DFT results

[r2SCAN+rVV10] polar orthorhombic (Pca21) HfO2 with Sc on 9.38% of the cation sites and P on 9.38% of the cation sites, stress-free, one quasi-random Hf26Sc3P3O64 cell: mean Hf charge state from Bader partitioning, positive for electron loss = 2.73 e